DFT results

- CdGaON (space group Pca21), carriers: holes: hybrid DFT (HSE06) hole mass in HSE06, in the lightest direction 0.78 mₑ, hole mass in HSE06, in the heaviest direction 4.14 mₑ, assured density-of-states mass of the holes in HSE06 1.83 mₑ, complexity factor of the holes in HSE06 1.8, assured complexity factor of the holes in HSE06 1.8, least vertical distance from the holes' band to the next, near its edge, in HSE06 0.02 eV
- Sr2CdSbP (space group Cmc21), carriers: holes: hybrid DFT (HSE06) hole mass in HSE06, in the lightest direction 0.22 mₑ, hole mass in HSE06, in the heaviest direction 1.52 mₑ, assured density-of-states mass of the holes in HSE06 0.60 mₑ, complexity factor of the holes in HSE06 1.4, assured complexity factor of the holes in HSE06 1.4, least vertical distance from the holes' band to the next, near its edge, in HSE06 0.17 eV
- monoclinic AgInSeS (space group Cc, #9), carriers: holes: hybrid DFT (HSE06) hole mass in HSE06, in the lightest direction 0.41 mₑ, hole mass in HSE06, in the heaviest direction 0.91 mₑ, assured density-of-states mass of the holes in HSE06 0.62 mₑ, complexity factor of the holes in HSE06 1.0, assured complexity factor of the holes in HSE06 1.0, least vertical distance from the holes' band to the next, near its edge, in HSE06 0.09 eV
- ZnInAsSe (space group Pmn21), carriers: holes: hybrid DFT (HSE06) hole mass in HSE06, in the lightest direction 0.14 mₑ, hole mass in HSE06, in the heaviest direction 26.12 mₑ, assured density-of-states mass of the holes in HSE06 0.75 mₑ, complexity factor of the holes in HSE06 4.1, assured complexity factor of the holes in HSE06 3.4, least vertical distance from the holes' band to the next, near its edge, in HSE06 0.17 eV
- Ca3Ga3TaSi2O14 (space group P321), carriers: holes: hybrid DFT (HSE06) hole mass in HSE06, in the lightest direction 3.87 mₑ, hole mass in HSE06, in the heaviest direction 16 mₑ, assured density-of-states mass of the holes in HSE06 7.37 mₑ, complexity factor of the holes in HSE06 1.8, assured complexity factor of the holes in HSE06 1.4, least vertical distance from the holes' band to the next, near its edge, in HSE06 0.01 eV
- orthorhombic ZnSnN2 (space group Pna21), carriers: holes: hybrid DFT (HSE06) hole mass in HSE06, in the lightest direction 0.95 mₑ, hole mass in HSE06, in the heaviest direction 1.84 mₑ, assured density-of-states mass of the holes in HSE06 1.55 mₑ, complexity factor of the holes in HSE06 1.2, assured complexity factor of the holes in HSE06 1.2, least vertical distance from the holes' band to the next, near its edge, in HSE06 0.02 eV
- chalcopyrite BeSiAs2 (space group I-42d, #122), carriers: holes: hybrid DFT (HSE06) hole mass in HSE06, in the lightest direction 0.37 mₑ, hole mass in HSE06, in the heaviest direction 0.38 mₑ, assured density-of-states mass of the holes in HSE06 0.60 mₑ, complexity factor of the holes in HSE06 2.0, assured complexity factor of the holes in HSE06 2.0, least vertical distance from the holes' band to the next, near its edge, in HSE06 0.00 eV